Computed values

With DFT (r2SCAN), we obtain for a Zn atom (bonded to 4 O; 3.68 Å from the defect) at an O vacancy (charge 0; the missing O was bonded to 1 In, 2 Ga and 1 Zn; nearest metals Zn at 1.7 Å, Ga at 1.8 Å, Ga at 1.9 Å, In at 2.5 Å and Zn at 3.7 Å) in amorphous InGaZnO<sub>4</sub> with a low mass density of 5.24 g cm⁻³ (remark: not checked against measurements; a learned potential made the glass; with the core hole its sign may differ) a Zn 1s XPS binding energy shift (initial-state approximation) referenced to the mean of all Zn sites in the defect-free film of 0.10 eV and an initial-state ΔBE(Zn 1s) vs. the same atom without the defect of 0.17 eV.